DFT results

| crystal | symmetry | system | method | remark | result |
|---|---|---|---|---|---|
| HfSn3S8 | No. 115 | - | SevenNet-0 (machine-learned potential) | - | energy of formation -0.50 eV per atom |
| KZnCrF6 | No. 74 | - | PBE+U | - | lattice constant a 7.248 Å; lattice constant b 7.434 Å; lattice constant c 10.57 Å |
| Sb2Te3 | - | 2D sheet | LDA | - | lowest optical phonon at the zone centre (negative if imaginary) 50.44 cm⁻¹ |
| GeSi3C | No. 12 | - | PBE | - | density 3.437 g/cm³; mean distance to the nearest neighbour 2.060 Å; lattice constant a 11.80 Å; lattice constant b 3.553 Å; lattice constant c 8.906 Å; β of the conventional cell 119.0 ° |
| h-BN | - | +3.6% [1-100]/[11-20] shear strain | rev-vdW-DF2 | - | mean electron mass 0.53 electron masses |
| ordered Sb2Se0.5Te2.5 | No. 8 | at p = 1 GPa | r2SCAN+D3(BJ) | - | lattice constant a 15.11 Å; lattice constant b 4.187 Å; lattice constant c 9.814 Å; density 6.466 g/cm³; mean distance to the nearest neighbour 2.810 Å; shortest distance from Sb to its first shell of neighbours 2.624 Å |
| Cu3In5 | No. 6 | - | PET-OMat-S (machine-learned potential) | without LO-TO splitting | top optical phonon 180 cm⁻¹ |
| ilmenite-type MgSnO3 | R-3 | -0.75% uniaxial strain along [0001] | PBEsol | - | energy relative to the unstrained cell 0.467 meV/atom; uniaxial stress, positive in tension -1.460 GPa |